Simulation summary

AuCu3S2 (space group P1) by DFT (r2SCAN) → first-order pressure coefficient of the electronic gap -90.5 meV/GPa, theoretical band gap volume deformation potential 4.56 eV, theoretical direct band gap deformation potential ∂Eg,dir/∂ln V 1.46 eV, B 50.4 GPa
C5H10N3O4P (space group P-1) by r2SCAN+rVV10 → first-order pressure coefficient of the electronic gap -76.0 meV/GPa, theoretical band gap volume deformation potential 1.30 eV, theoretical direct band gap deformation potential ∂Eg,dir/∂ln V 0.60 eV, B 17.1 GPa
C5H8FNO2 (space group P212121) by r2SCAN+rVV10 → first-order pressure coefficient of the electronic gap 44.6 meV/GPa, theoretical band gap volume deformation potential -1.01 eV, theoretical direct band gap deformation potential ∂Eg,dir/∂ln V -1.01 eV, B 22.6 GPa
AlLa3Se6 (space group Cmc21) by r2SCAN+rVV10 → first-order pressure coefficient of the electronic gap -18.3 meV/GPa, theoretical band gap volume deformation potential 0.98 eV, theoretical direct band gap deformation potential ∂Eg,dir/∂ln V 0.98 eV, B 53.5 GPa
Rh2SrO4 (space group Pmmn) by DFT (r2SCAN) → first-order pressure coefficient of the electronic gap 13.4 meV/GPa, theoretical band gap volume deformation potential -1.81 eV, theoretical direct band gap deformation potential ∂Eg,dir/∂ln V -0.90 eV, B 135 GPa
GaYF6 (space group C2/m) by r2SCAN+rVV10 → first-order pressure coefficient of the electronic gap 28.4 meV/GPa, theoretical band gap volume deformation potential -1.04 eV, theoretical direct band gap deformation potential ∂Eg,dir/∂ln V -1.47 eV, B 36.7 GPa
Tl2TeS3 (space group Pnma) by r2SCAN+rVV10 → first-order pressure coefficient of the electronic gap -91.9 meV/GPa, theoretical band gap volume deformation potential 2.02 eV, theoretical direct band gap deformation potential ∂Eg,dir/∂ln V 1.56 eV, B 22.0 GPa
cubic rubidium magnesium fluoride by DFT (r2SCAN) → first-order pressure coefficient of the electronic gap 112 meV/GPa, theoretical band gap volume deformation potential -8.58 eV, theoretical direct band gap deformation potential ∂Eg,dir/∂ln V -8.13 eV, B 76.6 GPa